Simulation summary

With r2SCAN+rVV10//rev-vdW-DF2, we obtain for CH3NH* → CH3* + NH* on Al/Ru-terminated RuAl(110) (remark: the same calculation in rev-vdW-DF2 missed its lab check; the slab's lower magnetic state isn't used) an activation energy from the adsorbed reactant of 1.35 eV. With ωB97X-D3(BJ), we obtain for the pre-reactive complex for the oxidative addition reaction NiCl2 + SiH2Cl2 → Ni(SiH2Cl)Cl3 in the gas phase (triplet) a S_rel (298 K, 1 bar, separated reactants as zero) of -133.4 J/(mol K), a q_Hirshfeld (first reactant fragment) of -0.16 e and a fragment spin population of reactant 1 of 1.94. With rev-vdW-DF2//r2SCAN+rVV10, we obtain for the etch step (*Si)SiI3 + I2(g) → *SiI + SiI4(g) (I2 breaking the last Si-Si back bond; once the site has reacted with 2 HI) on Si(111), with one H on each top Si atom (1.15 nm² cell) (remark: r2SCAN+rVV10 missed its lab check on barriers; a higher saddle may lie on the way; a lower path may exist; may include the relief of strain in an etched pit; other bonds change too; the etchant has already bound at the start; the saddle covers only part of the step; the saddle may be that of another motion) a reverse activation energy from an intermediate of 2.37 eV. Calculations on the reaction Co(CH2CHCH2)(CO)3(g) + 3/8 (CH3)3CNH2(g) → Co(s) + 3/8 CH3C(CH2)NH2(g) + 13/8 CH2CCH2(g) + 3/2 CO2(g) with rev-vdW-DF2 (remark: this method missed its lab check, putting depositions too far uphill) yield a reaction energy from total electronic energies of 1.81 eV, a ΔG_rxn (200 °C, each gas at 1 bar) of 0.26 eV, a ΔG_rxn (300 °C, each gas at 1 bar) of -0.03 eV and a ΔG_rxn (400 °C, each gas at 1 bar) of -0.32 eV. Calculations on a recoiling N atom in BN (F-43m) (bonded to 4 B, 184-atom cell at 0 K, kicked about 3° off [100], 52° from pointing at a bonded neighbour, on a line that passes 0.2 Å from the N atom 3.6 Å ahead, one trajectory after a recoil of 29.7 eV) with r2SCAN molecular dynamics yield a potential energy increase ΔU with respect to the ideal lattice after 2.78 fs of 5.01 eV, a potential energy increase ΔU with respect to the ideal lattice after 3.92 fs of 8.37 eV, a potential energy increase ΔU with respect to the ideal lattice after 5.13 fs of 11.58 eV, a potential energy increase ΔU with respect to the ideal lattice after 7.83 fs of 16.54 eV, a potential energy increase ΔU with respect to the ideal lattice after 12.1 fs of 20.67 eV and a potential energy increase ΔU with respect to the ideal lattice after 17.83 fs of 22.87 eV. With PBEsol on rescaled r2SCAN geometries, we obtain for an additional Ar atom in a-Ta4N5 (in one cell, at the most stable site, with nearby atoms Ta 2.64, N 2.76, Ta 2.95, N 2.96, N 3.03, N 3.03, Ta 3.23, Ta 3.37 Å away, without zero-point energy) (remark: not checked against measurements; a cell of the glass isn't fully settled; a most stable site has a host atom moved to another place, and a lower one may have been missed; a learned potential made the glass) a solution energy at the most stable site per atom, from Ar gas of 2.05 eV. With RPBE//rev-vdW-DF2, we obtain for Si3H8(ads) → SiH3SiH2SiH2(ads) + H(ads) on TaSi2(10-12) (Si termination, I precoverage 6.5 nm⁻²) (1.53 nm² cell) (remark: not checked against measurements; the surface itself rearranges; an adsorbed state may be short-lived; it may split as it lands; the search may have missed a lower arrangement of the layer) a ΔE_rxn (species adsorbed separately) of 1.91 eV. Calculations on the O atom (of those within 4 Å) whose 1s level changes most at an O vacancy (charge 0) in amorphous phase of In-Ga-Zn-O with 1:3:2 cation stoichiometry with LAK with a full core hole on r2SCAN geometries (remark: such values missed their lab check; a learned potential made the glass; some sites include a lasting rearrangement of the glass) yield an O K-edge centroid scatter (1σ, 32 sites) of 0.21 eV, a centre of gravity of the oxygen K-edge absorption spectrum in the range 528–548 eV (broadened by 1 eV, calibrated to the experimental ZnO peak), mean for the 10 sites with 2 Ga and 1 Zn nearest neighbours of 538.69 eV, a centre of gravity of the oxygen K-edge absorption spectrum in the range 528–548 eV (broadened by 1 eV, calibrated to the experimental ZnO peak), mean for the 5 sites with 1 Ga and 3 Zn nearest neighbours of 538.69 eV, an O K-edge XAS centroid (528–548 eV, 1 eV broadening, calibrated to the measured ZnO peak, averaged over the 4 O sites bonded to 1 In, 2 Ga and 1 Zn) of 538.54 eV and an O K-edge XAS centroid (528–548 eV, 1 eV broadening, calibrated to the measured ZnO peak, averaged over the 3 O sites bonded to 1 In, 1 Ga and 1 Zn) of 538.57 eV. With PBE0-D3(BJ) on r2SCAN+rVV10 geometries, we obtain for the reaction Ge-S + H2 → Ge-H + H-S of one molecule with one Ge-S bond in amorphous GeS2 network (at one 2.33 Å bond picked for a low transition state, with the attacked Ge bonded to 4 S, and the leaving S to 3 Ge at angles of 76° and 81° to the bond) (remark: barely checked against measurements; a learned potential made the glass; probably about 0.2 eV too low, to judge by coupled cluster on molecules; a higher saddle may lie on the way) a barrier height ΔE‡ relative to the infinitely separated molecule and glass of 0.56 eV and an activation energy E_a from the lowest-energy pre-reaction state at the bond of 0.64 eV. Calculations on the reaction consuming 5 Ti(C6H6)2(g) and 9 SiH2Cl2(g) and releasing 10 C6H6(g), 6 SiHCl3(g) and 6 H2(g) per Ti5Si3(s) formed with optB88-vdW//rev-vdW-DF2 (remark: this method missed its lab check, putting depositions too far uphill) yield a reaction energy from total electronic energies of -6.25 eV, a ΔG_rxn (200 °C, each gas at 1 bar) of -10.70 eV, a ΔG_rxn (300 °C, each gas at 1 bar) of -11.59 eV and a ΔG_rxn (400 °C, each gas at 1 bar) of -12.49 eV. With r2SCAN, we obtain for a Ga atom (bonded to 4 O; 3.39 Å from the defect) at interstitial H (charge -1; as a hydroxyl; nearest metals Zn at 2.3 Å, Ga at 2.5 Å, Ga at 3.1 Å, Zn at 3.4 Å and Ga at 3.4 Å) in amorphous GaZnO_x (Ga/Zn = 2/1) (remark: such values missed their lab check; a learned potential made the glass; metals trap two of the electrons) a C_Q(⁷¹Ga) of -16.5 MHz and an asymmetry parameter η of the electric field gradient tensor of 0.78. With r2SCAN+rVV10, we obtain for the reaction O-GaEt2* + H2 → O-GaHEt* + C2H6 (co-reactant's ligand exchange; following O-H* + GaEt3 → O-GaEt2* + C2H6; the grafted Ga is bonded to one O and one OH of the surface) on α-cristobalite SiO2(101) with 4.9 single silanols per nm² (1.63 nm² cell) (remark: charges from the smooth valence density) a net Bader charge of the reacting Ga at the TS of 1.44 e and a net Bader charge of the reacting C at the TS of -0.39 e. Calculations on an O atom (bonded to 4 In at 2.09 to 2.31 Å) in amorphous InZnO_x (In/Zn = 1/2) (defect-free, quenched sample 6) with r2SCAN (remark: such values missed their lab check; a learned potential made the glass) yield a C_Q(¹⁷O) of 2.08 MHz and an asymmetry parameter η of the electric field gradient tensor of 0.18. Calculations on the band of the antisymmetric C-H stretch of CH3 bonded to C (mixed with the C-H stretch of CH bonded to two C and two Mo; one mode per cell) at the reacting site after the step Pt(MeCp)Me3 → Pt(MeCp)Me2* + Me* on pristine Mo(110) (1.1 nm² cell) with PBEsol (remark: other bonds also changed, which the equation doesn't show; the product may have lower forms) yield a mean internuclear distance r of the bonds taking part in the stretch of 1.104 Å. With r2SCAN+rVV10, we obtain for the reaction Nb-O + HF → Nb-F + H-O of one molecule with one Nb-O bond in amorphous Nb2O5 network (at one 1.9 Å bond picked as typical, with the attacked Nb bonded to 6 O, and the leaving O to 3 Nb at angles of 106° and 131° to the bond) (remark: barely checked against measurements; a learned potential made the glass; other bonds change too; probably about 0.2 eV too low, to judge by coupled cluster on molecules; the search is unsure in glasses with a metal; includes the molecule's move from another atom, where it may react more easily; the attacked bond doesn't fully break) an activation energy E_a from the lowest-energy pre-reaction state at the bond of 0.61 eV. With ωB97M-V/SMD//B3LYP-D4, we obtain for the reaction of OH⁻ with SiF3-C2H5 in water that breaks the Si-C bond (cluster model of an as-made or post-plasma low-k film) (3 further explicit waters, etchant at 1 mol/L, associative path) (remark: this method missed its lab check) a Gibbs free energy of activation ΔG‡ at 25 °C for the greatest climb from the reactants or any previously reached minimum of 141.2 kJ mol⁻¹, a log10 k (Eyring, per bond, k in s⁻¹, 25 °C, 1 M etchant) of -11.9 and a log_10 of the second-order transition-state theory rate constant per bond in M⁻¹ s⁻¹ (25 °C, dilute limit) of -3.9. Calculations on an O atom (bonded to 2 In and 1 Ga; to 1 In and 2 Ga without the defect; 2.55 Å from the defect) at interstitial H (charge +1; as a hydroxyl; nearest metals Ga at 2.5 Å, In at 2.5 Å, Ga at 2.7 Å, In at 2.7 Å and Ga at 3.0 Å) in amorphous In-Ga oxide (In:Ga = 3:1) with r2SCAN (remark: not checked against measurements; a learned potential made the glass; includes a lasting rearrangement of the glass; without the cell's charged background, about 0.2 eV higher per unit of positive charge; with the core hole its sign may differ) yield an initial-state oxygen 1s core-electron binding energy minus its mean value in the film without defects of -0.10 eV and an O 1s binding energy shift without final-state effects, relative to the same atom in the absence of the defect of 0.17 eV. With transition-state theory on r2SCAN+rVV10, we obtain for the reaction Ti-O + CH3OH → Ti-OCH3 + H-O of one molecule with one Ti-O bond in amorphous TiO2 network (at one 1.93 Å bond picked for a low product, with the attacked Ti bonded to 5 O, and the leaving O to 2 Ti at an angle of 155° to the bond) (remark: not checked against measurements; a learned potential made the glass; other bonds change too; the attacked bond doesn't fully break; no tunnelling or back reaction) a log10 of the attempt frequency in s⁻¹ at 25 °C, including the zero-point energy factor of 14.9, a log10 of the attempt frequency in s⁻¹ at 400 °C, including the zero-point energy factor of 13.8 and a log10 of the attempt frequency in s⁻¹ at 900 °C, including the zero-point energy factor of 13.4. With HSE06, we obtain for fluorine substituting for oxygen paired with calcium substituting for aluminum in sapphire (Al2O3) (charge +2, spin 1, about C1 symmetry, nucleus: O with 3 Al at 1.86 to 1.96 Å, 1 O at 2.13 Å and 1 Ca at 2.14 Å, 2.13 Å from the atom with the most spin, mean of 2 alike) a smallest-magnitude principal value of the ¹⁷O hyperfine tensor of 2.69 MHz, an intermediate-magnitude principal value of the ¹⁷O hyperfine tensor of 2.89 MHz, a principal component of A(¹⁷O) with the largest absolute value of -106 MHz and a core-polarization contribution to the ¹⁷O isotropic hyperfine coupling constant of 30.2 MHz. Calculations on the reaction Cu(P(CH3)3)(acac)(g) + 2.806 Al(CH3)3(g) → CuAl2(s) + 0.8056 Al(acac)(CH3)2(g) + P(CH3)3(g) + 0.4861 CH2CCHCCH(g) + 7/18 CO(g) + 119/24 CH4(g) (acac: acetylacetonate) with CCSD(T) with measured sublimation enthalpies and rev-vdW-DF2's formation energy of the solid yield an enthalpy change of the reaction at 298 K of -2.18 eV. With r2SCAN+rVV10, we obtain for a shorted FeCAP made of (001)-oriented Pca21 Hf0.5Zr0.5O2 and Cr(110) electrodes (8 cation planes thick, ordered alloy, bcc Cr strained to fit the film, abrupt single-domain model, polarization counted from cubic fluorite, polarized from bottom to top, with one O moved from the film's outermost layer into the electrode at the top interface, one per 79 Å², neutral cell, planes counted from the interface that the polarization points away from) (remark: not checked against measurements; the electrode is strained by up to 5.4%) an out-of-plane polar offset Δz(cation–anion) at cation plane 2 of 0.28 Å, an out-of-plane polar offset Δz(cation–anion) at cation plane 3 of 0.30 Å, an out-of-plane polar offset Δz(cation–anion) at cation plane 4 of 0.30 Å, an out-of-plane polar offset Δz(cation–anion) at cation plane 5 of 0.30 Å, an out-of-plane polar offset Δz(cation–anion) at cation plane 6 of 0.31 Å and an out-of-plane polar offset Δz(cation–anion) at cation plane 7 of 0.32 Å. Calculations on a Zn atom (bonded to 4 O; 2.87 Å from the defect) at an O vacancy holding two H (charge 0; as two H on metals; the missing O was bonded to 3 In and 1 Zn; nearest metals In at 2.0 Å, In at 2.1 Å, Zn at 2.5 Å, In at 2.6 Å and Zn at 3.2 Å) in amorphous phase of In-Ga-Zn-O with 2:1:3 cation stoichiometry with LAK on r2SCAN geometries (remark: such values missed their lab check; a learned potential made the glass; the sign means little, as η is near 1) yield a ⁶⁷Zn NMR quadrupolar coupling parameter C_Q of 25.9 MHz. Calculations on an O atom (bonded to 3 Ga; 2.65 Å from the defect) at an O vacancy holding one H (charge +1; as H on metal; the missing O was bonded to 3 Ga; nearest metals Ga at 1.9 Å, Ga at 2.0 Å, Ga at 2.4 Å, Ga at 2.8 Å and Ga at 3.6 Å) in amorphous form of Ga2O3 with r2SCAN (remark: such values missed their lab check; a learned potential made the glass) yield a C_Q(¹⁷O) of 6.03 MHz and an asymmetry parameter η of the electric field gradient tensor of 0.14. With r2SCAN, we obtain for Ge at the (20-21)[1-210] symmetric tilt grain boundary of hcp Ru (most stable site, one solute atom per 0.72 nm²) a minimum Ge-Ru distance from the solute of 2.44 Å, a net Bader charge of the Ge solute of 0.15 e and a Voronoi atomic volume of segregated Ge of 14.0 Å^3.